{"formula": "Mn2CoZn", "sg": "P4mm, no. 99", "xc": "HSEsol", "computed band gap [eV]": 0.0}